Simulation summary

Within DFT (PBEsol), the tantalum hafnium niobium carbide Ta4Hf3NbC4 in P1, No. 1 is found to have a polycrystalline longitudinal sound velocity of 5.174 km/s, a polycrystalline transverse sound velocity of 2.839 km/s and a Debye temperature derived from elastic moduli of 387.5 K.
the cesium potassium bismuth oxide CsKBi2O4 in C2, No. 5 was studied in DFT (PBEsol), where its polycrystalline longitudinal sound velocity equals 2.372 km/s, its polycrystalline transverse sound velocity equals 1.272 km/s and its Debye temperature derived from elastic moduli equals 151.2 K.